First-principles data

Crystal	System	Method	Shortest C–Ti distance between the molecule and the surface (C in the molecule, Ti in the surface) [Å]	Largest relative increase in intramolecular C–C bond length on adsorption [%]	q_Bader of the adsorbed molecule [e]
bare TiN(100) slab	1-hexyne adsorbed, 1.16 nm² cell	r²SCAN+rVV10	2.14	12	-1.00